When Ga5N2P2As [I-4m2] is calculated with PBEsol (remark: doubtful), the density of states within about 0.2 eV of the Fermi level is 0.041 states/eV per atom.